First-principles data

At the r²SCAN+rVV10 level, PaSr2N3 in Fddd shows a mass density of 7.23 g/cm^3, a decomposition energy ΔE_d (compound minus competing phases) of -111 meV atom⁻¹ and a cohesive energy of 5.71 eV per atom.

At the r2SCAN meta-GGA level, Nb29AuN50 in Amm2 shows a formation energy per atom of -0.94 eV per atom.

According to r2SCAN meta-GGA, Ni16Fe6Si7 G-phase has a formation energy per atom of -0.37 eV per atom.

According to r²SCAN+rVV10, the (011) surface of NaNO3 in Pnma has a surface energy γ of 0.29 J m⁻².

According to PET-MAD, PtFeP6 in C2/m (temperature: 1600) has a thermal expansion anisotropy (α_max − α_min along the cell axes) from 300 K to 1600 K in MD with a universal potential of 0.2 10⁻⁶/K.

At the r²SCAN+rVV10 level, an Y2TlCl7(001) slab in P21/c shows an ionization potential (IP) of 7.66 eV.

At the r²SCAN+rVV10 level, Y3CTe in Pm-3m shows a volume per atom of 23.0 Å^3/atom.

According to HSE06 hybrid DFT, Zn3Cu2Ni2Ge in Pn-3m has a net spin moment of 0.00 μB per atom.

According to DFT (PBEsol), AlZn2Sc3N in Fd-3m has a bulk modulus B of 114 GPa.

At the RPBE level, a SmLiSi(11-21) slab in P-62m shows a H adsorption energy (RPBE) of -0.56 eV, a RPBE E_ad(CO) of -1.10 eV and a H adsorption energy minus CO adsorption energy (RPBE) of 0.53 eV.

According to r2SCAN meta-GGA, disodium trisilicate in C2/c has a net spin moment of 0.00 μB per atom.

According to HSE06 hybrid DFT, Sr2MoO5 in P1 has a calculated E_g^dir of 3.62 eV, a mass density of 4.39 g/cm^3 and a decomposition energy ΔE_d (compound minus competing phases) of 45 meV atom⁻¹.